Simulation summary

the RPA on a reaction (on r²SCAN's orbitals) run on FeB-type TiB finished: energy given off on taking up H2 by the RPA = 1.18 eV per molecule